DFT results

Within HSE06, Mn4Pd4Fe in C2/m, No. 12 (remark: not the ground state) is found to have a calculated band gap of 0.00 eV.

Measurements on unstrained InCuS2 (chalcopyrite, I-42d) find a band gap of 1.5 eV (298 K). Within r2SCAN, CuAu-ordered InCuS2 in P-4m2, No. 115 ((001)-plane biaxial strain: +0.8%) is found to have a calculated band gap of 0.32 eV.

cubic NbBaO3 was studied in LDA, where its calculated band gap equals 0.00 eV.

Pb3WO6 in Fm-3m (at 3 GPa) was studied in HSE03, where its calculated band gap equals 0.77 eV.

Within PBEsol, Y2LaO4I in P4/mmm, No. 123 is found to have a calculated band gap of 1.92 eV.

Within HSE06+D3(BJ), TiSSe in Cm, No. 8 (with the lattice vectors of VSSe) is found to have a calculated band gap of 0.54 eV.

Ag2AlBO4 in I-4 was studied in TPSS, where its calculated band gap equals 0.84 eV.

Ni4RuSi5 in Cmmm, No. 65 was studied in MVS, where its calculated band gap equals 0.00 eV.

Within PBEsol+D3(BJ), C4H10N2O2 in Pnma, No. 62 ((100)-plane biaxial strain: +0.8%) is found to have a calculated band gap of 4.33 eV.

Hg4STe3 in P-43m, No. 215 ((001)-plane biaxial strain: -0.75%) was studied in WC, where its calculated band gap equals 0.00 eV.

Within LDA, Pb7SSe5Te in R3m, No. 160 (-1.5% uniaxial deformation along [0001]) is found to have a calculated band gap of 0.22 eV.

Within GW (G0W0 from r2SCAN), KPH in P1, No. 1 (+1.5% uniaxial deformation along [100]) is found to have a calculated band gap of 3.76 eV.